[r²SCAN] rhombohedral BaTiO3 in R3m, +2.4% biaxial strain in the (0001) plane, other dimensions held: mean distance to the nearest neighbour = 2.047 Å, shortest distance from Ba to its first shell of neighbours = 2.790 Å, longest distance from Ba to its first shell of neighbours = 2.963 Å
[PBEsol] hexagonal Hg3Pt2Sr in P6/mmm, strained +1.12% in shear between [0001] and [11-20]: mean distance to the nearest neighbour = 2.867 Å, shortest distance from Hg to its first shell of neighbours = 2.755 Å, longest distance from Hg to its first shell of neighbours = 2.958 Å
[r²SCAN] WRuAl in P3112, on the lattice of WCuAl: mean distance to the nearest neighbour = 2.599 Å, mean distance from the Ru site to its 12 nearest neighbours = 2.720 Å
[r2SCAN+D3(BJ)] monoclinic S2Se4Sn3 in Cm, under biaxial strain of +1.5% in the (001) plane, other dimensions fixed: mean distance to the nearest neighbour = 2.647 Å, shortest distance from S to its first shell of neighbours = 2.584 Å, longest distance from S to its first shell of neighbours = 2.628 Å
[r²SCAN] Ba2Zn in Amm2, on the lattice of Ba2Au: mean distance to the nearest neighbour = 3.381 Å, mean distance from the Zn site to its 7 nearest neighbours = 3.397 Å
[PBEsol] Lu3MoO6 in R-3, on the lattice of Y3MoO6: mean distance to the nearest neighbour = 2.159 Å, mean distance from the Lu site to its 6 nearest neighbours = 2.255 Å
[r2SCAN+D3(BJ)] rhombohedral PtSSe in R-3m, strained +5.4% in shear between [1-100] and [0001]: mean distance to the nearest neighbour = 2.435 Å, shortest distance from S to its first shell of neighbours = 2.409 Å, longest distance from S to its first shell of neighbours = 2.412 Å
[r²SCAN] orthorhombic AlAs2Ga2N in Imm2, uniaxial ε_[100] = +2.25%, ε⊥ = 0: mean distance to the nearest neighbour = 2.240 Å, shortest distance from Al to its first shell of neighbours = 2.053 Å, longest distance from Al to its first shell of neighbours = 2.053 Å
[HSE06+D3] CaAl2S4 in R-3m, +4.5% shear strain between [1-100] and [0001]: mean distance to the nearest neighbour = 2.286 Å, shortest distance from S to its first shell of neighbours = 2.144 Å, longest distance from S to its first shell of neighbours = 2.359 Å
[r²SCAN] rhombohedral AsClSr2 in R-3m, under biaxial strain of +3% in the (0001) plane, other dimensions fixed: mean distance to the nearest neighbour = 3.164 Å, shortest distance from Sr to its first shell of neighbours = 3.106 Å, longest distance from Sr to its first shell of neighbours = 3.338 Å
[r²SCAN] tetragonal S2SeZn3 in I-4m2, under biaxial strain of -1.5% in the (100) plane, other dimensions fixed: mean distance to the nearest neighbour = 2.334 Å, shortest distance from Se to its first shell of neighbours = 2.406 Å, longest distance from Se to its first shell of neighbours = 2.409 Å
[HSE06] orthorhombic HgSeTe3Zn3 in Pmm2, strained +3.38% in shear between [100] and [010]: mean distance to the nearest neighbour = 2.607 Å, shortest distance from Te to its first shell of neighbours = 2.653 Å, longest distance from Te to its first shell of neighbours = 2.802 Å